With RPBE//rev-vdW-DF2, we obtain for decomposition of adsorbed CH3NH to adsorbed CH3 and adsorbed NH on the Co(0001) surface (remark: not checked against measurements) a reaction energy (each species adsorbed separately) of -0.32 eV.
Calculations on Al(iBu)3 adsorbed on α-cristobalite SiO2(101) with 4.9 single silanols per nm² (undissociated, 0.61 molecules/nm²) with RPBE-D3//r2SCAN+rVV10 (remark: the same calculation in r2SCAN+rVV10 missed its lab check) yield an adsorption energy (negative if bound) of -1.21 eV.
With PBEsol on r2SCAN+rVV10 geometries, we obtain for a free-standing (-111) film of 6 cation layers cut from monoclinic (P21/c) Hf0.5Zr0.5O2 (Hf and Zr in alternate planes, bare, doped with 1 Si for Hf per 44 Å² cell, dopants in the second cation layer) (remark: not checked against measurements) a solution energy (taking up α-cristobalite and giving off monoclinic HfO2) of 1.985 eV per Si and a change on doping in the vacuum-level step (face near the dopants minus far face) of -0.35 eV.
Calculations on the reaction CH3CHCHC* → CH2CHCHC* + H* on Si-terminated NbSi2(10-12) with harmonic transition-state theory on optB88-vdW//rev-vdW-DF2 (remark: the same calculation in rev-vdW-DF2 missed its lab check on barriers) yield a log10 of the forward rate constant in s⁻¹ (200 °C) of 1.0, a log10 of the forward rate constant in s⁻¹ (300 °C) of 3.2, a log10 of the forward rate constant in s⁻¹ (400 °C) of 4.7 and a log10 of the backward rate constant in s⁻¹ (300 °C, per site at unit coverages) of 4.5.
Calculations on OH⁻ attack on an In(OH)2(H2O)-PH2 cluster representing InP with In–P bond rupture in aqueous medium (3 extra explicit H2O, [etchant] = 1 M, hydrolysis pathway) with ωB97M-V/SMD//B3LYP-D4 (remark: this method missed its lab check; the change with temperature is unreliable; the metal has fewer neighbors than in many solids, so may react far more easily than its film; the metal may hold too few waters; ωB97M-V's barriers on metals are below measured ones) yield a Gibbs energy barrier at 80 °C (largest rise from the reactants or any minimum reached first) of 115.2 kJ/mol and a log10 of the Eyring rate per bond in s⁻¹ (80 °C, 1 mol/L of etchant) of -4.2.
Calculations on an O atom (bonded to 1 Si at 1.63 Å and 2 Al at 1.78 to 2.00 Å; bonded to the added Si; 3.3 Å into the amorphous Al2O3 from the electrode's outer plane) at Si on Al's site (2.9 Å into the amorphous Al2O3 from the electrode's outer plane) in a stack of Mo(110)/amorphous Al2O3/Mo(110) with an excess of 6.2 O atoms nm⁻² with LAK ΔSCF on r2SCAN geometries (remark: atoms' shifts narrowly missed their lab check; one small model of the interface; the stack has a lower, rebuilt form; includes a wider rearrangement of the stack; the shift's zero is unsure by a few tenths of an eV) yield a core-level O 1s binding-energy shift (relative to the mean line 3 to 5.5 Å from the metal in the amorphous Al2O3 without the defect) of 1.41 eV.
Calculations on the gas-phase dissociative electron attachment e⁻ + Sb(OH) → Sb⁻ + OH with ωB97M-V//ωB97X-D3(BJ) (remark: not checked against measurements) yield a thermochemical threshold energy at 0 K of 1.99 eV.
With HSE06, we obtain for V_O + H near the interface of a-HfO2 on a-InGaZnO4 (1.9 Å from interface 1 on the amorphous HfO2 side) (remark: one site in one model; includes a wider rearrangement of the stack; a lower structure may be missing; the passivant doesn't stay bonded at the defect; binding against interstitial H probably comes from the glass's unlike sites, not an attraction; not checked against measurements) a binding energy (positive if bound) relative to interstitial H 5.6 Å into the amorphous HfO2 (Fermi level at mid-gap of amorphous InGaZnO4) of 0.99 eV.
With r2SCAN, we obtain for an interstitial H atom paired with S substituting for O in monoclinic hafnia (space group No. 14) (charge +1, at a 3-fold site of O, C1 symmetry, atom: the defect's H, with 1 O and 1 Hf as neighbours) a bond angle O-H-Hf of 66 degrees, a distance H···O (to the nearest acceptor that the O-H faces) of 1.89 Å, a distance O···O (to the nearest acceptor that the O-H faces) of 2.54 Å and an angle O-H···O (to the nearest acceptor that the O-H faces) of 122 degrees.
Calculations on V_O + F near the interface of a-Al2O3 on a-InGaZnO4 (6.6 Å from interface 2 on the amorphous InGaZnO4 side) with HSE06 (remark: one site in one model; includes a wider rearrangement of the stack; not checked against measurements) yield a binding energy (positive if bound) relative to a free F atom (charge +1 before and after) of 5.09 eV and a binding energy (positive if bound) relative to a free F atom (Fermi level at the CBM of amorphous InGaZnO4) of 4.72 eV.
Calculations on dichlorobis(cyclopentadienyl)hafnium adsorbed on a full inhibitor layer of acetic acid (bound by AcOH + NH2* → C2H3O2* + NH3; 4.3 per nm²), less one molecule per cell, on amorphous Si3N4 with 4.3 NH2 and 4.3 NH per nm² (1.16 nm² cell, gas at 10 Pa) with transition-state theory on HSE06-D3(BJ)//r2SCAN+rVV10 (remark: not checked against measurements; one patch of a glass that a learned potential made; the slab has a lower form; with estimated vibrations) yield a log10 of the equilibrium fractional coverage by the intact molecule, ignoring reactions (250 °C) of -4.0.
With r2SCAN+rVV10, we obtain for (Y, P) co-doped monoclinic HfO2 (P21/c) with 9.38% Y and 9.38% P on the cation sites (zero stress, one Hf26Y3P3O64 special quasirandom structure (SQS)) (remark: not checked against measurements) a shortest edge of the pseudocubic cell of 5.145 Å, a middle edge of the pseudocubic cell of 5.192 Å and a longest edge of the pseudocubic cell of 5.361 Å.
With LDA, we obtain for wurtzite AlN with Zn on 8.33% of the cation sites and Zr on 8.33% of the cation sites ((0001) film at -2% biaxial strain, one quasi-random Al40Zn4Zr4N48 cell, single domain) (remark: not checked against measurements) a piezoelectric constant e33 of 1.55 C/m², a piezoelectric constant e31 of -0.84 C/m², a piezoelectric constant e15 of -0.54 C/m² and a piezoelectric constant e31,f of a clamped film of -1.39 C/m².
Calculations on the gas-phase dissociation SiCl2(OSiMe3)⁻ → SiCl2⁻ + OSiMe3 with ωB97M-V//ωB97X-D3(BJ) (remark: not checked against measurements) yield a dissociation energy at 0 K of 5.31 eV.
With transition-state theory on rev-vdW-DF2//r2SCAN+rVV10, we obtain for the reaction Hf(NMe2)4 → C8H23HfN4* + H* (by C-H scission; Hf(NMe2)4 = tetrakis(dimethylamido)hafnium) on clean Mo(110) surface (1.12 nm² supercell, gas pressure 10 Pa) (remark: this method missed its lab check on sticking probabilities) a log10 of the net rate per site in s⁻¹, ignoring competing reactions (150 °C) of 4.1, a log10 of the net rate per site in s⁻¹, ignoring competing reactions (250 °C) of 4.1, a log10 of the net rate per site in s⁻¹, ignoring competing reactions (350 °C) of 4.0 and a log10 of the net rate per site in s⁻¹, ignoring competing reactions (450 °C) of 4.0.
With r2SCAN+rVV10, we obtain for the etch step (*Ge)2(*GeF)SiF + H(g) → (*Ge)(*GeF)SiHF + *Ge• (H• breaking the Si-Ge back bond, from the Si side) on F-covered Si0.5Ge0.5(100) surface (2×1, 1 F on each dimer atom) (at a site with one Si that starts bonded to F at 1.59, Ge at 2.38, Ge at 2.38 and Ge at 2.46 Å, whose 2.38 Å bond breaks, 1.22 nm² cell) (remark: its k-points omit Γ, so the gap may be too wide; one random arrangement of the alloy) a highest occupied level of the slab (before the step, relative to vacuum) of -7.05 eV and a lowest unoccupied level of the slab (before the step, relative to vacuum) of -5.64 eV.
With r2SCAN + transition-state theory with r2SCAN vibrations, we obtain for titanium trialuminide (space group No. 139) (Al-rich by 0.2 at.%, D0_22 phase) (remark: this method missed its lab check on diffusion in compounds) a Arrhenius activation energy at 300 °C of the net-transport (not tracer) diffusivity of Ti (in the basal plane) of 3.36 eV, a log10 of the net-transport (not tracer) diffusivity of Ti in cm²/s at 100 °C (in the basal plane) of -47.5, a log10 of the net-transport (not tracer) diffusivity of Ti in cm²/s at 300 °C (in the basal plane) of -31.7, a log10 of the net-transport (not tracer) diffusivity of Ti in cm²/s at 400 °C (in the basal plane) of -27.3, a prefactor of the net-transport (not tracer) diffusivity of Ti (in the basal plane) of 0.007 cm²/s and an activation volume of the net-transport (not tracer) diffusivity of Ti (in the basal plane) of 0.87 atomic volumes.
With r2SCAN+rVV10, we obtain for the hydroxylated β-Ga2O3(010) surface (5.8 terminal OH nm⁻², 5.8 bridging OH nm⁻²) after substitution of Cl for 2.9 OH nm⁻² (1.37 nm² supercell) a shift of the vacuum level from the unmodified surface (against the potential deep in the slab) of 0.94 eV.
With r2SCAN, we obtain for an O atom (bonded to 1 In and 2 Zn; to 1 In and 3 Zn without the defect; 3.81 Å from the defect) at interstitial H (charge -1; as H on metal; nearest metals In at 1.9 Å, In at 2.1 Å, Ga at 3.1 Å, Zn at 3.3 Å and Zn at 3.5 Å) in low-density amorphous InGaZnO4 (5.24 g/cm³) (remark: such values missed their lab check; a learned potential made the glass; usually not the lowest form at this charge) a quadrupole coupling C_Q of ¹⁷O of 2.55 MHz and a field-gradient asymmetry η of 0.44.
With r2SCAN, we obtain for an O atom (bonded to 3 In and 1 Ga; 2.99 Å from the defect) at an O vacancy (charge 0; the missing O was bonded to 4 In; nearest metals In at 1.7 Å, In at 1.9 Å, In at 2.4 Å, In at 2.7 Å and In at 3.6 Å) in a-In–Ga–Zn–O with cation ratio In:Ga:Zn = 2:1:1 (remark: such values missed their lab check; a learned potential made the glass) a quadrupole coupling C_Q of ¹⁷O of 4.09 MHz and a field-gradient asymmetry η of 0.47.
With r2SCAN+rVV10 on rescaled rev-vdW-DF2 geometries, we obtain for Al/Ni-terminated NiAl(110) with one Ni atom 2.1 Å below the surface replaced by Ta (remark: the same calculation in rev-vdW-DF2 missed its lab check on pure metals) a substitution energy (Ta taken from solid Ta, Ni returned to ferromagnetic solid Ni) of 2.57 eV and a segregation energy (from the like site 4.2 Å deep, negative if this site is favored) of -0.25 eV.
Calculations on the reaction H* + H* → H2(g) (recombinative desorption) at the two atoms of one dimer (Si-H and Si-H) on H-terminated Si(001)-(2×1) under −3.0% in-plane strain (2.22 nm² supercell) with r2SCAN+rVV10 (remark: this method missed its lab check on barriers) yield an activation barrier of 2.68 eV and a reverse barrier (from the adsorbed products) of 0.54 eV.
Calculations on the gas-phase ligand-exchange reaction CuCl + AlH3 → CuH + AlH2Cl with ωB97X-D3(BJ) yield a Cu-Cl distance (reacting bond in the first reactant) of 2.08 Å, a Cu-Cl Mayer bond order (reacting bond in the first reactant) of 0.94, a Hirshfeld charge on the Cu in the first reactant of 0.42 e, a Al-H distance (reacting bond in the second reactant) of 1.59 Å, a Al-H Mayer bond order (reacting bond in the second reactant) of 0.95 and a Hirshfeld charge on the Al in the second reactant of 0.49 e.
Calculations on an In-site vacancy in indium phosphide (charge 0, spin 1/2, about Cs symmetry, nucleus: P with 4 In at 2.54 to 2.62 Å, 6.15 Å from the atom with the most spin, mean of 2 alike) with HSE06 (remark: a lower, rearranged state exists; the state is in doubt) yield a net spin on the atom (in its Voronoi cell) of 0.035 electrons, a net s spin on the atom (in its PAW sphere) of 0.007 electrons, a net p spin on the atom (in its PAW sphere) of 0.014 electrons and a net d spin on the atom (in its PAW sphere) of 0.001 electrons.
Calculations on RhSi thermal ALD with sequential RhCl3 and SiH2Cl2 pulses on Si-terminated RhSi(011) (MnP-type cell with b < a < c) (doses: 10 Pa for 2 s then 100 Pa for 10 s, with 5 s purges) with a mean-field microkinetic model on RPBE//rev-vdW-DF2 (worse than guessing on published processes) (remark: this model missed its lab check; growth from the precursor alone may be false; some by-products' volatility is assumed; saturation is unsure, as dense layers rebuild the surface; unlimited, CVD-like growth from an endless supply of gas, off the film's composition) yield a net Rh growth per cycle (400 °C) of 28000 atoms/nm² and a net Si growth per cycle (400 °C) of 11 atoms/nm².
With HSE06 + Boltzmann transport with a constant relaxation time, we obtain for epsilon-zirconium dihydride (space group No. 139) (structure optimized with r2SCAN) (remark: the same calculation in r2SCAN missed its lab check on Hall coefficients for a constant mean free path) an ordinary weak-field Hall coefficient at 295 K (negative if electron-like) (field along a) of -5.08 ×10⁻¹⁰ m³/C, an ordinary weak-field Hall coefficient at 295 K (negative if electron-like) (field along c) of -12.4 ×10⁻¹⁰ m³/C and an ordinary weak-field Hall coefficient at 295 K (negative if electron-like) (averaged over directions) of -7.53 ×10⁻¹⁰ m³/C.
Calculations on CH3CH2CH2CH2(ads) → CH3CH2CH2CH(ads) + H(ads) on Si-terminated Mo3Si(110) with harmonic transition-state theory on r2SCAN+rVV10//rev-vdW-DF2 (remark: the same calculation in rev-vdW-DF2 missed its lab check on barriers) yield a log10 of the forward rate constant in s⁻¹ (200 °C) of 3.0, a log10 of the forward rate constant in s⁻¹ (300 °C) of 4.9, a log10 of the forward rate constant in s⁻¹ (400 °C) of 6.2 and a log10 of the backward rate constant in s⁻¹ (300 °C, per site at unit coverages) of 11.3.
With ωB97M-V/SMD//B3LYP-D4 with 12 explicit outer waters plus a DLPNO-CCSD(T) correction found without them, we obtain for the aqueous equilibrium C2H7O7P2⁻ ⇌ C2H6O7P2²⁻ + H⁺ (ligand, in any protonation state: 1-hydroxyethane-1,1-diphosphonate) (remark: the method's mean absolute error on like measurements is 1.0 log units) a pKa at 25 °C of 0.8.
With RPBE, we obtain for B segregant at the Σ3 (112)[1-10] STGB in bcc W (one impurity atom per 0.74 nm²) (remark: the same calculation in r2SCAN missed its lab check) a segregation energy from an interstitial site in bulk W (negative if bound) (most stable site) of -1.54 eV.
With r2SCAN, we obtain for an In atom (neighbours O at 2.09, 2.15, 2.18, 2.25 and 2.57 Å; nearest metal In at 3.20 Å; 2.31 Å from the defect) at an O vacancy (charge +1; the missing O was bonded to 4 In; nearest metals In at 2.2 Å, In at 2.3 Å, In at 2.4 Å and In at 2.7 Å) in a-In–Ga–Zn–O with cation ratio In:Ga:Zn = 10:1:1 (remark: a learned potential made the glass; it may ionize in a larger cell; this form is never the stable one in HSE06) a net s spin on the atom (in its PAW sphere) of 0.018 electrons, a net p spin on the atom (in its PAW sphere) of 0.007 electrons and a net d spin on the atom (in its PAW sphere) of 0.002 electrons.
With r2SCAN-D4//ωB97X-D3(BJ), we obtain for the gas-phase dissociative ionization e⁻ + PhSH → C6H5S (SMILES [S]c1ccccc1) + H⁺ + 2 e⁻ (parent molecule: benzenethiol) (remark: not checked against measurements) a thermochemical threshold energy at 0 K of 16.88 eV.
With r2SCAN+rVV10, we obtain for RP-phase Sr2TiO4 with 1 Ba_Sr per 4 f.u. (P4mm symmetry, relaxed to zero stress, a ≤ b along the ideal RP parent axes) (remark: this method missed its lab check) a soft-mode frequency along a of 121 cm-1, a soft-mode frequency along b of 121 cm-1, a soft-mode frequency along c of 215 cm-1, a soft-mode share of the ionic permittivity along a of 0.18, a soft-mode share of the ionic permittivity along b of 0.18 and a soft-mode share of the ionic permittivity along c of 0.32.